DFT results

a calculation of effective masses (r2SCAN on HSE06's structure, without spin-orbit coupling) run on defect chalcopyrite Hg2GeSe4 [I-4] finished: mean hole mass = 0.74 mₑ, density-of-states mass of the electrons = 0.11 mₑ, electron mass in the lightest direction = 0.11 mₑ, electron mass in the heaviest direction = 0.13 mₑ, electrons' distance to the next band at their edge = 1.77 eV, density-of-states mass of the holes = 1.87 mₑ
PBEsol, from the optical spectrum run on CaCdTl4 [Cmmm], wavelength: 300, thickness: 10 finished: plasma energy of the free electrons = 5.92 eV
r2SCAN+rVV10 run on AcCuSb2 [P4/nmm] finished: energy of formation = -0.8 eV/atom
DFT (r2SCAN) run on LiNi2Sn2 [P-6m2] finished: phonon-limited resistivity at 300 K along the best direction in r2SCAN = 7.36 μΩ cm, ratio of the highest to the lowest resistivity by direction in r2SCAN = 2.7, phonon-limited resistivity at 77 K by Ziman's formula in r2SCAN = 1.69 μΩ cm, rise of the phonon-limited resistivity with temperature at 300 K in r2SCAN = 0.357 % per K, Drude lifetime of the electrons at 300 K in r2SCAN = 15.0 fs, plasma energy in r2SCAN = 5.91 eV
r2SCAN+rVV10 run on barium cadmium diphosphate [P-1] finished: density = 4.79 g/cm³, energy above competing phases = -23 meV/atom, cohesive energy = 5.42 eV/atom
r2SCAN+rVV10 run on Sb2Br9 [P-3m1] finished: share of sunlight that a flat surface absorbs = 85 %, plasmonic quality −ε1/ε2 at 633 nm = 0.00, reflectance at 633 nm = 12 %
DFT (r2SCAN) run on kesterite CZGeSe finished: net moment = 0.0 μB/atom
HSE06+D3 run on CuScSe2 [P3m1] finished: computed least direct gap = 2.27 eV, density = 5.49 g/cm³, energy above competing phases = 16 meV/atom; vs measured: CuScSe2 (trigonal, P-3): density = 5.39 g/cm³ (X-ray)
DFT (r2SCAN) run on TlAuZrTe3 [Cmc2_1] finished: density = 7.99 g/cm³, energy above competing phases = 20 meV/atom, cohesive energy = 3.65 eV/atom
DFT (r2SCAN) run on Au2Zn [I4/mmm] finished: density = 15.64 g/cm³, energy above competing phases = 4 meV/atom, cohesive energy = 2.94 eV/atom, states at Fermi level = 0.25 per eV per atom
DFT (r2SCAN) run on NaIrPbH6 [P4/nmm] finished: volume = 11 Å³/atom
r2SCAN+rVV10 run on KCu4Se4 [Fm-3] finished: net moment = 0.0 μB/atom
a calculation of effective masses (r2SCAN on HSE06's structure, without spin-orbit coupling) run on Rb2RhInH6 [Fm-3m] finished: hole mass in the lightest direction = 0.18 mₑ, hole mass in the heaviest direction = 0.18 mₑ, holes' distance to the next band at their edge = 1.16 eV, electrons' least distance to the next band, among the states near their edge = 0.00 eV, holes' least distance to the next band, among the states near their edge = 1.06 eV, distance from the electrons' edge to the other spin's = 0.00 eV
an optimally tuned hybrid (PBE-based) run on rubidium germanium tribromide [R3m] finished: tuned share of exact exchange at short range = 42.4 %, spread of the Wannier function that it's tuned on = 1.78 Å²
a learned potential, quasi-harmonic to first order, on a structure that the potential relaxed and DFT didn't run on YZr3P4 [Pm-3m] finished: mean linear thermal expansion at 300 K by a learned potential = 8.3 10⁻⁶/K, mean linear thermal expansion from 300 to 1000 K by a learned potential = 9.0 10⁻⁶/K, mean Grüneisen parameter at 300 K by a learned potential = 1.70, thermal pressure coefficient at 300 K by a learned potential = 3.28 MPa/K, thermal expansion along a at 300 K by a learned potential = 8.3 10⁻⁶/K, thermal expansion along b at 300 K by a learned potential = 8.3 10⁻⁶/K
Boltzmann equation in r2SCAN run on Gd2S3-type scandium(III) oxide [Pnma] finished: share of the lattice thermal conductivity that is tunnelling between modes at 300 K by the Boltzmann equation in r2SCAN = 21 %, mean lattice thermal conductivity in r2SCAN at 300 K = 4.08 W/(m K), ratio of the best direction's lattice thermal conductivity to the worst's at 300 K by the Boltzmann equation in r2SCAN = 2.70, lattice thermal conductivity in its worst direction at 300 K by the Boltzmann equation in r2SCAN = 2.36 W/(m K), mean width of the phonons, as a share of their frequency, at 300 K by the Boltzmann equation in r2SCAN = 3.5 %; vs measured: Sc2O3 (cubic, Ia-3): thermal conductivity = 18 W/(m K)